rev-vdW-DF2 gives CNC(CH₃)(O)NC on Rh(111) a shortest C-Rh distance (adsorbate C, surface Rh) of 2.04 Å, a shortest O-Rh distance (adsorbate O, surface Rh) of 2.00 Å, a largest C-N bond length inside the adsorbate of 1.54 Å, an adsorbate C–C bond length of 1.52 Å and a C-O bond length of the adsorbed species of 1.37 Å.
rev-vdW-DF2 gives CH3 adsorbed on Al/Rh-terminated RhAl(110) precovered with 7.9 CH3 per nm² (surface cell area 1.01 nm²) a shortest C-Rh distance (adsorbate C, surface Rh) of 2.21 Å, a shortest C-Al distance (adsorbate C, surface Al) of 2.46 Å and a largest C-H bond length inside the adsorbate of 1.11 Å.